DFT results

formation of [WO2(H3SiO4)2(OH)]⁻ from aqueous [WO2(H3SiO4)2(H2O)2] with release of H2O and H⁺, ligand, in any protonation state: silicate / PBE0-D3(BJ)/SMD//B3LYP-D4 with no outer waters and a literature proton hydration energy (remark: the same calculation in ωB97M-V/SMD missed its lab check; the method's mean absolute error on like measurements is 4.1 log units) / pKa at 25 °C: 2.7
deprotonation of [Ni(C3H4N2)2(H2O)4]²⁺ in water to give [Ni(C3H4N2)2(OH)(H2O)3]⁺ and H⁺, ligand, in any protonation state: imidazole / LC-ωPBE-D3(BJ)/SMD//B3LYP-D4 with no outer waters and a literature proton hydration energy (remark: the same calculation in ωB97M-V/SMD missed its lab check; the method's mean absolute error on like measurements is 4.1 log units) / pKa at 25 °C: 14.3
reaction of [B(H3SiO4)(OH)2] with H2O in water to give [B(H3SiO4)(OH)3]⁻ and H⁺, ligand, in any protonation state: silicate / LC-ωPBE-D3(BJ)/SMD//B3LYP-D4 with no outer waters and a literature proton hydration energy (remark: the same calculation in ωB97M-V/SMD missed its lab check; the method's mean absolute error on like measurements is 4.1 log units) / pKa at 25 °C: 11.3
the aqueous equilibrium [Bi(NH2OH)(H2O)7]³⁺ ⇌ [Bi(NH2OH)(OH)(H2O)5]²⁺ + H2O + H⁺, ligand, in any protonation state: hydroxylamine / r2SCAN-D4/SMD//B3LYP-D4 with 12 explicit outer waters (remark: the same calculation in ωB97M-V/SMD missed its lab check; the method's mean absolute error on like measurements is 2.6 log units) / pKa at 25 °C: 0.9
solution-phase equilibrium [Sn(CH3N5)(OH)(H2O)2]⁺ ⇄ [Sn(CH2N5)(OH)(H2O)2] + H⁺ (solvent: water), ligand, in any protonation state: 5-aminotetrazolate / r2SCAN-D4/SMD//B3LYP-D4 with no outer waters and a literature proton hydration energy (remark: the same calculation in ωB97M-V/SMD missed its lab check; the method's mean absolute error on like measurements is 4.0 log units) / pKa at 25 °C: 5.9
the aqueous equilibrium [Sc(NO3)(H2O)5]²⁺ ⇌ [Sc(NO3)(OH)(H2O)4]⁺ + H⁺, ligand, in any protonation state: nitrate / r2SCAN-D4/SMD//B3LYP-D4 with no outer waters and a literature proton hydration energy (remark: the same calculation in ωB97M-V/SMD missed its lab check; the method's mean absolute error on like measurements is 4.0 log units) / pKa at 25 °C: 0.3
[Bi(C2H3O2)(H2O)6]²⁺ = [Bi(C2H3O2)(OH)(H2O)4]⁺ + H2O + H⁺ (aqueous), ligand, in any protonation state: acetate / ωB97M-V/C-PCM//B3LYP-D4 with no outer waters and a literature proton hydration energy (remark: the same calculation in ωB97M-V/SMD missed its lab check) / pKa at 25 °C: -3.1
formation of [Ta(HPO4)(H2PO4)(OH)3]⁻ from aqueous [Ta(H2PO4)2(OH)3(H2O)] with release of H2O and H⁺, ligand, in any protonation state: phosphate / ωB97M-V/SMD//B3LYP-D4 with 12 explicit outer waters (remark: this method missed its lab check; the method's mean absolute error on like measurements is 1.6 log units) / pKa at 25 °C: 0.9 / standard Gibbs energy of reaction at 25 °C: 5.2 kJ/mol